Calculated properties

GGA-PBEsol gives tetragonal Sr-Mg-La compound SrMg<sub>3</sub>La<sub>2</sub> in P4/mmm a density of states within about 0.2 eV of the Fermi level of 0.911 states/eV per atom, a shear modulus (Hill average) of 18.37 GPa, a Young's modulus (Hill average) of 45.75 GPa, an elastic constant C11 of 40.39 GPa, an elastic constant C12 of 26.51 GPa and an elastic constant C13 of 23.52 GPa. GGA-PBEsol predicts that In2Ga2P3Bi in R3m has a density of states within about 0.2 eV of the Fermi level of 0.090 states/eV per atom, a shear modulus (Hill average) of 29.70 GPa, a Young's modulus (Hill average) of 76.64 GPa, an elastic constant C11 of 104.8 GPa, an elastic constant C12 of 42.78 GPa and an elastic constant C13 of 34.03 GPa. LDA gives tetragonal SrRuRhSi<sub>2</sub> (strontium ruthenium rhodium silicide) in I-4m2 a density of states within about 0.2 eV of the Fermi level of 0.429 states/eV per atom. AM05 predicts that InCu in P63/mmc (at 10 GPa) has a density of states within about 0.2 eV of the Fermi level of 0.415 states/eV per atom and a mean Fermi velocity of 10.66 10⁵ m/s. optB88-vdW predicts that tetragonal LaPtP (lanthanum platinum phosphide) in I4<sub>1</sub>md has a density of states within about 0.2 eV of the Fermi level of 0.467 states/eV per atom. r²SCAN gives tetragonal SrCuGaN (strontium copper gallium nitride) in P4/nmm (remark: doubtful) a density of states within about 0.2 eV of the Fermi level of 0.278 states/eV per atom. HSE gives orthorhombic Nb-Ru-Pd-Cu compound NbRuPdCu in Pmmm a density of states within about 0.2 eV of the Fermi level of 0.178 states/eV per atom, a mean Fermi velocity of 5.434 10⁵ m/s, a shear modulus (Hill average) of 99.14 GPa, a Young's modulus (Hill average) of 259.5 GPa, a Poisson's ratio (Hill average) of 0.309 and a longitudinal speed of sound in a polycrystal of 5.797 km/s. HISS gives cubic Sc-Ga compound ScGa<sub>3</sub> in Fm-3m a density of states within about 0.2 eV of the Fermi level of 0.504 states/eV per atom and a mean Fermi velocity of 9.244 10⁵ m/s. MS-B86bl predicts that tetragonal Ba<sub>2</sub>As (barium arsenide) in I4/mmm (+1.5% biaxial strain in the (100) plane) has a density of states within about 0.2 eV of the Fermi level of 0.536 states/eV per atom. r2SCAN+rVV10 predicts that V2Fe3Al in P4/mmm has a density of states within about 0.2 eV of the Fermi level of 0.584 states/eV per atom, a spin polarisation near the Fermi level of 67.30 % and a largest spin moment on one atom of 1.779 μB. optB88-vdW predicts that tetragonal Nb-Au compound NbAu<sub>2</sub> in I4/mmm has a density of states within about 0.2 eV of the Fermi level of 0.795 states/eV per atom and a mean Fermi velocity of 3.259 10⁵ m/s. BEEF-vdW gives trigonal Ti<sub>3</sub>S<sub>2</sub>Se<sub>4</sub> in P3m1 (-1% biaxial strain in the (0001) plane) a density of states within about 0.2 eV of the Fermi level of 0.300 states/eV per atom, an energy relative to the unstrained cell of 2.083 meV/atom and a mean in-plane stress, positive in tension of -1.249 GPa. optB86b-vdW predicts that rhombohedral Ba-In-Pd-Cd compound BaInPdCd in R3m has a density of states within about 0.2 eV of the Fermi level of 0.657 states/eV per atom and a mean Fermi velocity of 4.229 10⁵ m/s. r2SCAN+D4 gives tetragonal MgCuZnCdSe<sub>4</sub> in I-4 a density of states within about 0.2 eV of the Fermi level of 0.679 states/eV per atom. optB88-vdW gives rhombohedral BaRh<sub>2</sub>As (barium rhodium arsenide) in R-3m a density of states within about 0.2 eV of the Fermi level of 0.428 states/eV per atom and a mean Fermi velocity of 4.239 10⁵ m/s. optB88-vdW gives D022 VPd3 in I4/mmm a density of states within about 0.2 eV of the Fermi level of 0.854 states/eV per atom, a mean Fermi velocity of 2.904 10⁵ m/s, a spin polarisation near the Fermi level of 33.09 % and a largest spin moment on one atom of 0.594 μB. WC gives SrLaAg2Ga2 in P-3m1 (-1.2% uniaxial strain along [11-20]) a density of states within about 0.2 eV of the Fermi level of 0.937 states/eV per atom. vdW-DF3-opt1 gives tetragonal Zr<sub>2</sub>PbAsTe<sub>2</sub> in P-4m2 a density of states within about 0.2 eV of the Fermi level of 0.412 states/eV per atom. GGA-PBEsol predicts that orthorhombic Zr-Pb compound ZrPb<sub>2</sub> in Cmcm has a density of states within about 0.2 eV of the Fermi level of 0.377 states/eV per atom, a shear modulus (Hill average) of 35.23 GPa, a Young's modulus (Hill average) of 92.28 GPa, a Poisson's ratio (Hill average) of 0.310, a longitudinal speed of sound in a polycrystal of 3.354 km/s and a transverse speed of sound in a polycrystal of 1.761 km/s. r²SCAN gives tetragonal Zr-Mn-Pd compound Zr<sub>3</sub>Mn<sub>2</sub>Pd in P4/mmm a density of states within about 0.2 eV of the Fermi level of 0.365 states/eV per atom. rev-vdW-DF2 gives Ca6PtAg in Amm2 a density of states within about 0.2 eV of the Fermi level of 0.755 states/eV per atom. GGA-PBEsol predicts that Al2C in P63/mmc has a density of states within about 0.2 eV of the Fermi level of 0.061 states/eV per atom. r²SCAN predicts that tetragonal Ti-Pt-Cu compound TiPtCu<sub>2</sub> in I4/mmm has a density of states within about 0.2 eV of the Fermi level of 0.641 states/eV per atom, a mean Fermi velocity of 3.286 10⁵ m/s, a Drude plasma energy (mean over directions) of 4.562 eV, a Drude plasma energy (in the basal plane) of 5.129 eV, a Drude plasma energy (along c) of 3.132 eV and a resistivity times mean free path, ρλ (mean over directions) of 10.26 10⁻¹⁶ Ω m². HSE predicts that rhombohedral Si<sub>3</sub>C in R-3m has a density of states within about 0.2 eV of the Fermi level of 0.092 states/eV per atom.